transition-state theory on r2SCAN+rVV10 gives the reaction Hf(NMe2)4 → Hf(NMe2)3* + NMe2* (Hf(NMe2)4 = tetrakis(dimethylamido)hafnium) at a full inhibitor layer of methanesulfonic acid (bound by MeSO3H → CH3SO3* + ½ H2; 6.1 per nm²), less one molecule per cell, on bare W(110) (1.48 nm² cell, gas at 10 Pa) (remark: not checked against measurements; a lower path may exist; from a constrained structure, not a true saddle; its electronic state is in doubt; the final products' energy is unknown; the inhibitors move aside, over an unknown barrier; with estimated vibrations) a log₁₀ of the net reaction rate per surface site (s⁻¹) at 150 °C, side reactions ignored of -39.0, a log₁₀ of the net reaction rate per surface site (s⁻¹) at 250 °C, side reactions ignored of -32.9 and a log₁₀ of the net reaction rate per surface site (s⁻¹) at 350 °C, side reactions ignored of -28.7.
transition-state theory on rev-vdW-DF2//r2SCAN+rVV10 predicts that the reaction FC6H4NH2 → C6H5FN* + H* (by N-H scission, opening one of the surface's Si-O bonds) on methylated a-SiO2 (SiOCH model) with 2.8 Si-CH3 and 1.4 OH per nm² (1.45 nm² cell, gas at 10 Pa) (remark: this method missed its lab check on sticking probabilities; one patch of a glass that a learned potential made; the product can fall back, so it assumes a further step that takes 1 s; the slab may have a lower form) has a log₁₀ of the net reaction rate per surface site (s⁻¹) at 150 °C, side reactions ignored of -10.7, a log₁₀ of the net reaction rate per surface site (s⁻¹) at 250 °C, side reactions ignored of -11.3, a log₁₀ of the net reaction rate per surface site (s⁻¹) at 350 °C, side reactions ignored of -11.7 and a log₁₀ of the net reaction rate per surface site (s⁻¹) at 450 °C, side reactions ignored of -12.0.
transition-state theory on ωB97M-V//r2SCAN+rVV10 predicts that the reaction aniline → NHPh* + H* (by N-H scission) on clean amorphous Al2O3 (1.11 nm² cell, gas at 10 Pa) (remark: r2SCAN+rVV10 missed its lab check on sticking probabilities; one patch of a glass that a learned potential made; the product can fall back, so it assumes a further step that takes 1 s) has a log₁₀ of the net reaction rate per surface site (s⁻¹) at 150 °C, side reactions ignored of 0.2, a log₁₀ of the net reaction rate per surface site (s⁻¹) at 250 °C, side reactions ignored of 0.3, a log₁₀ of the net reaction rate per surface site (s⁻¹) at 350 °C, side reactions ignored of 0.2 and a log₁₀ of the net reaction rate per surface site (s⁻¹) at 450 °C, side reactions ignored of -1.2.
transition-state theory on optB88-vdW//r2SCAN+rVV10 predicts that the reaction [CH3O3S]* + HfCp(NMe2)3 → NMe2* + [CH3O3S]Hf(C5H5)(NMe2)2* (HfCp(NMe2)3 = (cyclopentadienyl)tris(dimethylamido)hafnium) at a full inhibitor layer of methanesulfonic acid (bound by MeSO3H + OH* → CH3SO3* + H2O; 4.2 per nm²) on OH-terminated amorphous HfO2 (6.7 OH nm⁻²) (1.19 nm² cell, gas at 10 Pa) (remark: not checked against measurements; from a constrained structure, not a true saddle; in the adsorbed product the ligand only bridges to the surface; one patch of a glass that a learned potential made; other bonds change too; the product can fall back, so it assumes a further step that takes 1 s; with estimated vibrations) has a log₁₀ of the net reaction rate per surface site (s⁻¹) at 150 °C, side reactions ignored of -18.9, a log₁₀ of the net reaction rate per surface site (s⁻¹) at 250 °C, side reactions ignored of -16.7 and a log₁₀ of the net reaction rate per surface site (s⁻¹) at 350 °C, side reactions ignored of -16.6.
transition-state theory on optB88-vdW//r2SCAN+rVV10 predicts that the reaction MoO2Cl2 → MoOCl2* + O* at a full inhibitor layer of butanethiol (bound by BuSH → C4H9S* + ½ H2; 5.7 per nm²), less one molecule per cell, on bare Ru(0001) (1.57 nm² cell, gas at 10 Pa) (remark: not checked against measurements; from a constrained structure, not a true saddle; the adsorbed precursor is ionized, so this holds only at about one per cell; the inhibitors move aside, over an unknown barrier; the product can fall back, so it assumes a further step that takes 1 s; the top may be a constrained point on the way into the layer; with estimated vibrations) has a log₁₀ of the net reaction rate per surface site (s⁻¹) at 250 °C, side reactions ignored of 2.8, a log₁₀ of the net reaction rate per surface site (s⁻¹) at 400 °C, side reactions ignored of -0.7 and a log₁₀ of the net reaction rate per surface site (s⁻¹) at 550 °C, side reactions ignored of -3.0.
transition-state theory on r2SCAN+rVV10 predicts that the reaction butanal → C4H8O* (in which the surface's Si-N bond parts) on amorphous Si3N4 with 4.3 NH2 and 4.3 NH per nm² (1.16 nm² cell, gas at 10 Pa) (remark: this method missed its lab check on sticking probabilities; its edge-sharing tetrahedra may be unusually reactive; one patch of a glass that a learned potential made; the product can fall back, so it assumes a further step that takes 1 s; the slab has a lower form) has a log₁₀ of the net reaction rate per surface site (s⁻¹) at 150 °C, side reactions ignored of -3.8, a log₁₀ of the net reaction rate per surface site (s⁻¹) at 250 °C, side reactions ignored of -3.4, a log₁₀ of the net reaction rate per surface site (s⁻¹) at 350 °C, side reactions ignored of -3.2 and a log₁₀ of the net reaction rate per surface site (s⁻¹) at 450 °C, side reactions ignored of -4.2.